{"compound": "gas-phase reaction AlF3(OH2) → AlF3 + H2O", "method": "CCSD(T)//PBE0-D3(BJ)", "bond-breaking enthalpy at 298 K [kJ/mol]": 121.7}
{"compound": "interstitial H near the interface of Al2O3 on As-terminated In0.5Ga0.5As(001)", "system": "within the In₀.₅Ga₀.₅As layer, 1.3 Å from In₀.₅Ga₀.₅As–Al₂O₃ interface 2 at that layer's lower (001) face, As termination, bonding to 1 As at net charge +1 and 1 As at -1", "method": "TASK", "remark": "one site in one model; shallow levels aren't counted", "equilibrium charge state with EF = E_VBM of In₀.₅Ga₀.₅As [e]": 1, "stable charge state at the CBM of In₀.₅Ga₀.₅As [e]": -1}
{"compound": "atomic N adsorbate on the Si-terminated IrSi(011) slab (axis setting b < a < c)", "method": "rev-vdW-DF2", "shortest N–Si bond length between adsorbate and surface [Å]": 1.75, "shortest N–Ir bond length between adsorbate and surface [Å]": 2.01}
{"compound": "non-crystalline Al₂O₃", "system": "reaction Al-O + HF → Al-F + H-O of one molecule with one Al-O bond, representative scissile bond of 1.79 Å, attacked Al center 4-fold coordinated by O, departing O 3-fold by Al, angled 125° and 134° from that bond", "method": "rev-vdW-DF2 on r2SCAN+rVV10 geometries", "remark": "the same calculation in r2SCAN+rVV10 missed its lab check on reaction energies; a learned potential made the glass; other bonds change too; the search is unsure in glasses with a metal; the molecule falls apart with no barrier; the attacked bond doesn't fully break", "energy of the product minus that of the free molecule plus the empty glass [eV]": -0.76}
{"compound": "polar orthorhombic (space group No. 29) ZrO₂ co-substituted with Gd (12.5% of cation sites) and Ge (6.25% of cation sites) plus compensating O-site vacancies (3.12% of O sites)", "system": "no applied stress, one SQS realization with cell contents Zr₂₆Gd₄Ge₂O₆₂", "method": "DFT-PBEsol", "remark": "not checked against measurements; the polar phase is strongly distorted", "mean electronic dielectric constant": 5.27}
{"compound": "clean W(110) surface", "system": "p-toluidine adsorbed, surface cell area 1.13 nm²", "method": "rev-vdW-DF2//r2SCAN+rVV10", "remark": "this method missed its lab check on desorption", "energy change on adsorption of the intact molecule (negative if bound) [eV]": -3.29}
{"compound": "TiO₂ (anatase, 12 f.u.) with 2 of the Ti sites occupied by Gd and 1 of the O sites vacant", "system": "most favorable arrangement found, P1 symmetry, no external stress", "method": "r2SCAN+rVV10", "remark": "not checked against measurements; the anatase cell is partly reconstructed", "mean titanium–ligand distance [Å]": 1.915, "effective coordination number (ECoN) of Ti": 5.1, "mean gadolinium–ligand distance [Å]": 2.321, "effective coordination number (ECoN) of Gd": 6.8}
{"compound": "Zr(NMe2)4 adsorbed on bare anatase TiO2(101)", "system": "adsorbed as the whole molecule, 0.52 per square nanometre", "method": "r2SCAN+rVV10", "remark": "partly dissociated, with a bond stretched by over 18%", "net QTAIM charge of the adsorbate [e]": 0.46, "E_vac(after adsorption) − E_vac(before adsorption) [eV]": -0.90}
{"compound": "amorphous InGaZnO4 (cooled at 270 K/ps)", "system": "H on metal at interstitial H (charge -1)", "method": "HSE06 on r2SCAN geometries", "remark": "such values missed their lab check, which had only other elements; a learned potential made the glass; some sites aren't minima in HSE06; some sites include a lasting rearrangement of the glass; most sites probably have a lower form", "site-averaged ²H NMR quadrupolar coupling magnitude C_Q (32 sites) [MHz]": 0.067, "min abs(C_Q) for ²H over 32 sites [MHz]": 0.036, "²H C_Q magnitude (max. of 32 sites) [MHz]": 0.096, "1σ dispersion in the magnitude of C_Q (e²qQ/h) for ²H over 32 sites [MHz]": 0.015, "size of the quadrupole coupling C_Q of ²H (mean over the 5 sites where it's bonded to 1 Ga) [MHz]": 0.077, "size of the quadrupole coupling C_Q of ²H (mean over the 11 sites where it's bonded to 1 In and 1 Zn) [MHz]": 0.075}
{"compound": "bare Ru(0001)", "system": "O atom (in CO; bonded to C; one of 2 alike) of reacted Cr(CO)6 (split into C4CrO4 (on Ru) and 2 × CO (on Ru)), coverage 0.99 per nm²", "method": "r2SCAN on r2SCAN+rVV10 geometries", "remark": "other products may be lower", "Q_Bader of O (ground state) [e]": -1.08, "Q_Bader of O (final state, incl. core-hole charge) [e]": -0.73, "core-hole-induced increase in the adsorbate's Bader electron count (overestimates CT)": 0.95}
{"compound": "scandium monosilicide", "space_group": "Cmcm, orthorhombic", "system": "(021) facet, outer planes as cut: Sc/Si/Si/Sc at depths of 0.0/1.1/1.6/2.8 Å, axes: 4.0 × 9.9 × 3.7 Å", "method": "r2SCAN+rVV10//rev-vdW-DF2", "remark": "not checked against measurements", "specific surface energy [J m⁻²]": 2.15}
{"compound": "wet-etch step in which aqueous F⁻ breaks the Si-O bond of the SiO₂ cluster model Si(OH)F₂-OSiH₃", "system": "plus 2 explicit H2O, etchant conc. 1 M, proceeding associatively", "method": "LC-ωPBE-D3(BJ)/SMD//B3LYP-D4", "remark": "this method missed its lab check", "effective activation Gibbs energy at 25 °C (maximum rise above the lowest preceding minimum, reactants included) [kJ/mol]": 70.0, "log10 of the reaction rate per bond in 1/s from the Eyring equation at 25 °C with 1 M etchant": 0.5}
{"compound": "N on the O site near the a-SiO₂/a-InGaZnO₄ heterointerface (interface model 2)", "system": "3.5 Å from interface 1 on the amorphous InGaZnO₄ side", "method": "DFT (r2SCAN)", "remark": "one site in one model; the same calculation in HSE06 missed its lab check", "+1/-1 trap level above the valence band edge of amorphous InGaZnO₄ [eV]": 0.34}
{"compound": "4H-silicon carbide", "space_group": "P6₃mc, hexagonal", "system": "N interstitial (Nᵢ), 4H polytype, charge +2, spin 1/2, about Cs symmetry, nucleus: N with 1 C at 1.27 Å and 2 Si at 1.84 Å, part of the defect and with the most spin", "method": "PBEsol on HSE06 geometries", "¹⁴N isotropic hyperfine coupling constant [MHz]": 10.7, "¹⁴N dipolar HFCC A_dip (A∥ = A_iso + 2A_dip) [MHz]": 21.6, "¹⁴N NQCC [MHz]": 1.98, "atomic spin population (Voronoi partitioning) [electrons]": 0.387}
{"compound": "alpha-quartz SiO2", "space_group": "P3221", "system": "C on Si's site next to Mg on Si's site, charge -1, spin 1/2, about C1 symmetry, nucleus: C with 3 O at 1.21 to 1.32 Å, part of the defect, 2.55 Å from the atom with the most spin", "method": "DD-PBE0 on HSE06 geometries", "A_iso(¹³C) [MHz]": -0.18, "dipolar ¹³C hyperfine coupling constant T (A∥ = a_iso + 2T) [MHz]": 0.94, "atomic spin population (Voronoi partitioning) [electrons]": -0.002}
{"compound": "gas-phase dissociative ionization e⁻ + SiEt3Cl → SiEt2Cl⁺ + C2H5 + 2 e⁻", "method": "ωB97M-V//ωB97X-D3(BJ)", "remark": "not checked against measurements", "thermochemical threshold Eth(0 K) [eV]": 10.26}